First-principles data

[r²SCAN] Ti15IrSi16 (space group Cm, #8): shear modulus = 92 GPa, Young's modulus = 232 GPa
[r²SCAN] RhSnTe (space group Pbca, #61): shear modulus = 62 GPa, Young's modulus = 156 GPa
[r²SCAN] HfPt5Al (space group P4/mmm): shear modulus = 96 GPa, Young's modulus = 250 GPa
[r²SCAN] FeAl31O48 (space group R3, #146): shear modulus = 160 GPa, Young's modulus = 398 GPa